Computed values

With PBE0@PBE, we obtain for a nanosheet of ordered PbS0.5Se0.5 (remark: doubtful) an ionization potential (IP) of 4.8 eV.
Calculations on a nanosheet of TiPtS3Se (lattice parameters set to SnPtS3Se values) with HSE03 (remark: doubtful) yield an ionization potential (IP) of 6.7 eV.
With DFT (LDA), we obtain for a nanosheet of ordered Mg0.5Hg0.5Br2 an ionization potential (IP) of 7.0 eV.
Calculations on a nanosheet of CrOCl (chromium(III) oxide chloride) (under an in-plane biaxial strain of +1.6%) with DFT (r2SCAN) yield an ionization potential (IP) of 6.5 eV.
Calculations on a nanosheet of ordered Hf0.5Zr0.5S2 (uniaxially strained in-plane by +1%, normal to a shortest lattice vector) with PBE+SOC yield an ionization potential (IP) of 6.4 eV.
With HSE06@PBE, we obtain for a nanosheet of Sb2Se2Te an ionization potential (IP) of 5.7 eV.
With DFT (r2SCAN), we obtain for a nanosheet of GeSSe (remark: doubtful) an ionization potential (IP) of 6.1 eV.
Calculations on a nanosheet of Bi2InSbTe6 with DFT-PBE (remark: doubtful) yield an ionization potential (IP) of 5.1 eV.
With DFT-PBE, we obtain for a nanosheet of PbO (lead monoxide) an ionization potential (IP) of 4.5 eV.
Calculations on a nanosheet of In6Se5S (under an in-plane biaxial strain of +2%) with MS2 yield an ionization potential (IP) of 6.1 eV.
Calculations on a nanosheet of MoSSe (under an in-plane biaxial strain of +1.5%) with LAK (remark: doubtful) yield an ionization potential (IP) of 5.6 eV.
With PBE0@PBE, we obtain for a sheet of Zn2PI (on the lattice of Zn2PBr) (remark: doubtful) an ionization potential (IP) of 4.7 eV.